{"formula": "thortveitite-type Cu₂As₂O₇", "xc": "HSE06 hybrid DFT", "remark": "not the ground state", "magnetic moment [μB per atom]": 0.18}
{"formula": "CuAuClI", "sg": "#25", "xc": "PBE+U", "theoretical band gap [eV]": 0.33}
{"formula": "LiAlZr2O6", "sg": "Pmm2", "xc": "SevenNet-l3i5 (machine-learned potential)", "volume per atom [Å³ per atom]": 13.3}
{"formula": "alpha-CsCl", "case": "P = 2 GPa", "xc": "DFT (PBEsol)", "ε_∞ (isotropic average)": 3.156, "n_∞ (orientational average)": 1.776, "refractive index difference n_e − n_o": 0.000, "lab value": "CsCl (Pm-3m) at ambient pressure: electronic permittivity = 2.62 (optical frequencies), refractive index = 1.644 (at 538 nm)"}
{"formula": "Sn3S4Se2", "case": "sheet, +0.5% biaxial strain in its plane", "xc": "DFT (PBE)", "hole effective mass (harmonic mean over directions) [m₀]": 0.473}
{"formula": "Sr2NbSnO6", "sg": "P4/mmm", "case": "at 4 GPa", "xc": "DFT-LDA", "average DOS within approximately ±0.2 eV of the Fermi level [states/eV per atom]": 0.390}
{"formula": "ordered Sc₀.₅Al₀.₅N", "sg": "#156", "xc": "PET-MAD-S 1.6+D3(BJ) (machine-learned potential)", "volume per atom [Å³ per atom]": 12.2}
{"formula": "KMgF₃ fluoroperovskite", "xc": "PBE+D3(BJ)", "remark": "doubtful", "hole effective mass (harmonic mean over directions) [m₀]": 2.578}
{"formula": "ordered WS₁.₅Se₀.₅", "case": "sheet, -1% in-plane biaxial strain", "xc": "DFT (PBE)", "remark": "doubtful", "average electron effective mass [m₀]": 0.49}
{"formula": "ordered GaTe₀.₂₅Se₀.₇₅", "sg": "#156", "case": "+2.4% axial strain along [11-20] at fixed cross-section", "xc": "PBE0@PBE", "theoretical band gap [eV]": 1.59}
{"formula": "NbTiSi4", "sg": "C2/m", "xc": "LAK", "theoretical band gap [eV]": 0.00}
{"formula": "HfSnSeS3", "case": "sheet, +1.6% uniaxial strain in its plane, at right angles to a shortest lattice vector", "xc": "r2SCAN meta-GGA", "remark": "doubtful", "hole effective mass (harmonic mean over directions) [m₀]": 0.425}